| formula | case | method | remark | result |
|---|---|---|---|---|
| the aqueous cleavage of the Ti-N bond of TiF3-NH2 (a cluster model of the oxidised surface of a nitride of Ti) by HF2⁻ | 3 further explicit waters, etchant at 1 mol/L, a path on which the metal first binds the new group | ωB97M-V/C-PCM//B3LYP-D4 | this method missed its lab check; the change with temperature is unreliable; another path, with a much lower barrier, may be taken instead; the metal has fewer neighbors than in many solids, so may react far more easily than its film; the metal may hold too few waters; ωB97M-V's barriers on metals are below measured ones | log10(k_Eyring/s⁻¹) per bond at 80 °C with 1 mol/L etchant 5.8 |
| the aqueous cleavage of the Si-Ge bond of SiH(OH)2-GeH3 (a cluster model of SiGe) by HF with H3O⁺ | 3 further explicit waters, etchant at 1 mol/L, its parts already together, associative path | ωB97M-V/C-PCM//B3LYP-D4 | this method missed its lab check; the change with temperature is unreliable; ωB97M-V's barriers for Ge and SiGe are far above those from measured etch rates | log₁₀(k_TST/s⁻¹) per bond (80 °C, [preassociated etchant] = 1 M) -2.0 |